Simulation summary

formula, case, method, remark, A_iso(¹¹⁵In) [MHz], smallest-magnitude principal value of the ¹¹⁵In hyperfine tensor [MHz], ¹¹⁵In hyperfine interaction along the principal axis of second-strongest coupling [MHz], principal value of A(¹¹⁵In) with the largest magnitude [MHz]
amorphous InGaZnO4 quenched at 3 K/ps, "In atom (neighbours O at 2.08, 2.11, 2.21, 2.22, 2.26 and 2.58 Å; nearest metal Ga at 3.06 Å; 4.84 Å from the defect) at an O vacancy (charge +1; the missing O was bonded to 1 In, 1 Ga and 1 Zn; nearest metals In at 1.8 Å, Ga at 2.2 Å, Zn at 2.2 Å, Zn at 2.8 Å and Ga at 3.0 Å)", HSE06 on r2SCAN geometries, not checked against measurements; a learned potential made the glass; it may ionize in a larger cell; this method's Ga and In couplings were 30 to 70% too small in two measured radicals; the isotropic part lacks core polarization; this form is never the stable one in HSE06, 75.3, 74.5, 75.0, 76.5